Crystal, Space group, Case, Theory, Remark, Result
monoclinic TaPtNi2Si4, Pm, -, PBE, -, "near-Fermi-level density of states (DOS, window half-width ≈ 0.2 eV) 0.297 states/eV per atom"
monoclinic YScSi2O7, C2/c, C2 atomic arrangement with 33% mixed pairs, SevenNet-0 (machine-learned potential), -, K0 147 GPa
tetragonal Fe2Pt3Co3, P4mm, -, PBEsol, -, atomic volume 13 A^3/atom
MgZn2O3, I-4m2, -, PBEsol, without LO-TO splitting, maximum zone-center phonon frequency (no LO-TO splitting) 576 cm^-1